Simulation summary

Fe6CoGe [R-3m], (0001) surface by RPBE (remark: on (0001), next to Fe) -> transition-state energy ETS for dissociative adsorption of H2 with the RPBE functional 0.10 eV, RPBE dissociative adsorption energy of H2 (adjacent fragments) -0.66 eV
Sr2Pt4As2P [I-4m2], (114) surface by RPBE (remark: on (114), next to Pt) -> transition-state energy ETS for dissociative adsorption of H2 with the RPBE functional 0.13 eV, RPBE dissociative adsorption energy of H2 (adjacent fragments) -0.28 eV